Within r2SCAN+rVV10, Ba₃Cs₂Cu₂S₁₀Sb₂ [C2/m] is found to have a ΔE_f of -1.3 eV atom⁻¹.